1. wurtzite GaN with 41.7% Sc on the cation sublattice, (0001) film at +3% biaxial strain, one quasi-random Ga28Sc20N48 cell: LDA (remark: not checked against measurements) electromechanical coupling kt² 37.3 %
2. Ru(0001)-p(2×2)-O (θ = 1/4, hcp sites), Ru atom (bonded to 7 C, and to 3 Ru of the surface) of intact adsorbed tricarbonyl(2,3-dimethylbutadiene)ruthenium, coverage 0.99 per nm²: r²SCAN+rVV10 (remark: at best metastable, as a reacted form is lower) shortest bond length Ru-C 1.95 Å, longest bond length Ru-C 2.22 Å, shortest bond length Ru-Ru (to the surface) 2.72 Å, longest bond length Ru-Ru (to the surface) 2.74 Å, height above the adsorbate-free surface's top heavy atom 1.3 Å
3. gas-phase silylation reaction SnCl4 + SiHCl3 → Sn(SiCl3)Cl3 + HCl: CCSD(T)//ωB97X-D3(BJ) (remark: not checked against measurements; its basis overbinds saddles with such heavy atoms, so the barrier is probably too low) activation enthalpy at 298 K (from separated reactants, singlet path) 227.4 kJ/mol
4. gaseous Ir(SiH3)(CO)4⁻, doublet, anion of: tetracarbonyl(silyl)iridium: ωB97X-D3(BJ) lowest Hirshfeld spin population on one carbonyl ligand 0.04, highest Hirshfeld spin population on one carbonyl ligand 0.62
5. amorphous In-Zn-O with In:Zn = 1:5, O atom (neighbours Zn at 1.98 Å (which has 4 O), Zn at 2.03 Å (4 O), In at 2.11 Å (3 O), In at 2.34 Å (5 O); 3.35 Å from the defect) at an O vacancy holding one H (charge 0; as H on metal; the missing O was bonded to 1 In and 2 Zn; nearest metals In at 1.7 Å, Zn at 2.2 Å, Zn at 2.5 Å, Zn at 2.6 Å and Zn at 3.1 Å): HSE06 on r²SCAN geometries (remark: not checked against measurements; a learned potential made the glass; this form is never the stable one in HSE06) isotropic ¹⁷O hyperfine coupling -22.7 MHz, principal ¹⁷O hyperfine value (smallest in size) -11.9 MHz, principal ¹⁷O hyperfine value (middle in size) -12.3 MHz, principal ¹⁷O hyperfine value (largest in size) -43.9 MHz
6. entrance-channel complex of the gas-phase MoCl5 + Si(OH)2(OSiH3)2 → Mo(OSi(OH)(OSiH3)2)Cl4 + HCl reaction, doublet; second reactant: a molecular model of a geminal silanol; surface modeled: silica: ωB97M-V//ωB97X-D3(BJ) (remark: not checked against measurements) enthalpy at 298 K relative to the separated reactants -72.0 kJ/mol
7. polar orthorhombic (Pca21) Hf0.5Zr0.5O2 with La on 3.12% of the cation sites, Sc on 3.12% of the cation sites and compensating vacancies on 1.56% of the O sites, stress-free, one quasi-random Hf15Zr15LaScO63 cell: r²SCAN+rVV10 volume per cation site 33.74 Å³, mean polar displacement of the anions from their fluorite sites 0.279 Å
8. solid W(C16H20)H2 (C16H20 has SMILES CC(C)(c1ccc[cH-]1)C(C)(C)c1ccc[cH-]1), molecular crystal, space group C2/c, 4 formula units per primitive cell, hypothetical packing copied from the Mo analogue: rev-vdW-DF2 mean W-C bond length 2.289 Å, shortest intermolecular C-H contact 2.79 Å, shortest intermolecular H-H contact 2.26 Å, shortest intermolecular C-C contact 3.45 Å, shortest intermolecular W-C contact 4.29 Å
9. the aqueous cleavage of the Si-N bond of Si(NH2)3-N(SiH3)2 (a cluster model of silicon nitride) by NH2OH (by its O), 3 further explicit waters, etchant at 1 mol/L, associative path: LC-ωPBE-D3(BJ)/SMD//B3LYP-D4 (remark: this method missed its lab check; the change with temperature is unreliable; ωB97M-V's Si-N barriers are far below those from measured etch rates) log10 of the Eyring rate per bond in s⁻¹ (80 °C, 1 mol/L of etchant) 1.1
10. the reaction Co(acac)* → Co(CH3C(O)CHC(CH2)O)* + H* on Co/Si-terminated CoSi(100), acac: acetylacetonate: harmonic transition-state theory on rev-vdW-DF2 (remark: this method missed its lab check on barriers) log10 of the forward rate constant in s⁻¹ (200 °C) 4.6, log10 of the forward rate constant in s⁻¹ (300 °C) 6.0, log10 of the forward rate constant in s⁻¹ (400 °C) 6.9, log10 of the backward rate constant in s⁻¹ (300 °C, per site at unit coverages) 7.2
11. 0°-aligned WS2/WS2 bilayer with both layers on AbA sites, at +4% biaxial strain, sites lettered from the bottom, anions in capitals: r²SCAN+rVV10 (remark: not checked against measurements) energy relative to AbA BcB stacking 74.82 meV per unit cell, interlayer spacing between the facing atomic planes 3.730 Å
12. gaseous BiH2(OH): PBE0-D3(BJ) Bi-H distance (centre to ligand) 1.801 Å, Bi-O distance (centre to ligand) 2.073 Å, intrinsic atomic orbital charge on the central Bi 0.74 e, Bader charge on the central Bi 1.21 e
13. an isolated pair of neutral Cr and Os atoms, lowest electronic state found, relative to the separate atoms: scalar-relativistic PBE0 (remark: not checked against measurements) interaction energy (0.7 Å apart) 686.5 eV, interaction energy (0.8 Å apart) 384.1 eV, interaction energy (0.9 Å apart) 220.5 eV
14. wurtzite ZnO, vacancy on the Zn sublattice, charge +1, spin 3/2, about C3v symmetry, nucleus: O with 3 Zn at 2.00 to 2.01 Å, with the most spin, mean of 3 alike: DD-PBE0 on HSE06 geometries isotropic ¹⁷O hyperfine coupling a -16.9 MHz, axial ¹⁷O hyperfine coupling b (A∥ = a + 2b) -40.6 MHz, quadrupole coupling eQVzz/h of ¹⁷O -12.8 MHz, net spin on the atom (in its Voronoi cell) 0.829 electrons
15. beta-Si3N4, substitutional Nb on the Si site, in its lowest form at each charge: HSE (remark: the supercell may bias an open shell's anisotropy; not checked against measurements) slope of the formation energy with tensile biaxial strain in the (001) plane (charge -1, Fermi level at the valence band top) -232 meV/%, slope of the formation energy with tensile strain under uniaxial stress along [100] (charge -1, Fermi level at the valence band top, minimum over orientations) -163 meV/%, slope of the formation energy with tensile strain under uniaxial stress along [100] (charge -1, Fermi level at the valence band top, maximum over orientations) -15 meV/%
16. H-transfer step from adsorbed CH4 to the Mo(111) surface, CH4* → CH3* + H*: optB88-vdW//rev-vdW-DF2 (remark: the same calculation in rev-vdW-DF2 missed its lab check) activation barrier from the adsorbed reactant 0.70 eV, energy of the transition state relative to the gas-phase reactant 0.50 eV
17. gaseous W(C2H5)I(CO)5: ωB97X-D3(BJ) dipole moment 2.92 D
18. amorphous InGaZnO4 (cooled at 270 K/ps), O atom (bonded to 2 In and 2 Ga; 3.42 Å from the defect) at an O vacancy (charge +2; the missing O was bonded to 1 In, 1 Ga and 2 Zn; nearest metals In at 2.4 Å, Zn at 2.4 Å, Ga at 2.6 Å, Zn at 3.0 Å and Zn at 3.2 Å): r²SCAN (remark: such values missed their lab check; a learned potential made the glass; the sign means little, as η is near 1) quadrupole coupling C_Q of ¹⁷O 3.70 MHz, field-gradient asymmetry η 0.91
19. amorphous In-Zn-O with In:Zn = 2:1, O atom (bonded to 3 In and 1 Zn; 3.64 Å from the defect) at interstitial H (charge -1; as a hydroxyl; nearest metals Zn at 2.6 Å, In at 2.7 Å, In at 2.8 Å, Zn at 2.9 Å and In at 3.1 Å): r²SCAN (remark: not checked against measurements; a learned potential made the glass; it may ionize in a larger cell; metals trap two of the electrons, and in HSE06 such forms are almost never as stable as charge +1; without the cell's charged background, about 0.2 eV higher per unit of positive charge; with the core hole its sign may differ) initial-state O 1s binding-energy shift (relative to its element's mean in the defect-free film) 0.33 eV, initial-state O 1s binding-energy shift (relative to the same atom without the defect) -0.39 eV
20. the aqueous equilibrium [VOCl(H2O)4]⁺ + Cl⁻ ⇌ [VOCl2(H2O)3] + H2O: ωB97M-V/C-PCM//B3LYP-D4 with no outer waters (remark: the same calculation in ωB97M-V/SMD missed its lab check) log10 of the binding constant at 25 °C 7.1
21. an interstitial O2 molecule in amorphous In-Ga-Zn oxide (In:Ga:Zn = 3:1:1), charge -2, as a peroxide ion, with O bonded to Ga at 1.92 Å, In at 2.54 Å, and O bonded to In at 2.15 Å, In at 2.30 Å: r²SCAN (remark: a learned potential made the glass) O-O bond length 1.480 Å, highest harmonic wavenumber of the defect's atoms, with the host held 854 cm-1, mean Bader charge of that O -0.71 e
22. extra hydrogen atom in an interstitial position near the boundary between HfO2 (amorphous) and MoS2 (monolayer), 0.3 Å into the monolayer MoS2 from interface 1, bonded to 1 O at charge +1, bonded to 1 Hf at charge -1: TASK (remark: one site in one model; a metastable level in HSE06; its depth differs with its charge; the same calculation in HSE06 missed its lab check) transition level above valence band of monolayer MoS2 (0/-1) 1.28 eV
23. organosilicate glass (SiCOH) with two methyl groups to three Si (modelled as Si27C18O45H54), reaction Si-O + NH3 → Si-NH2 + H-O of one molecule with one Si-O bond, at one 1.63 Å bond picked for a low transition state, with the attacked Si bonded to 4 O, and the leaving O to 2 Si at an angle of 126° to the bond: transition-state theory on r²SCAN+rVV10 (remark: not checked against measurements; the glass is a bond-switching model; no tunnelling or back reaction) log10 of the prefactor in s⁻¹ (including the zero-point term, 25 °C) 11.1, log10 of the rate constant in s⁻¹ (once the molecule is beside the bond, 400 °C) 0.6, log10 of the rate per bond in s⁻¹ (in equilibrium with the gas at 1 bar, 400 °C) -2.4, log10 of the prefactor in s⁻¹ (including the zero-point term, 400 °C) 10.7, log10 of the rate constant in s⁻¹ (once the molecule is beside the bond, 900 °C) 4.7, log10 of the rate per bond in s⁻¹ (in equilibrium with the gas at 1 bar, 900 °C) 0.8
24. gas-phase reaction CoCp(CO)2 + Si(OH)(NH2)3 → Co(OSi(NH2)3)(CO)2 + CpH, second reactant: a molecular model of a silanol on nitride; surface modeled: silicon nitride: ωB97X-D3(BJ) (remark: the new group bends back onto the metal, which a surface may not allow; a ground state's spin is unsure) reaction entropy at 298 K and 1 bar 16.6 J/(mol K), zero-point contribution to the reaction enthalpy -7.2 kJ/mol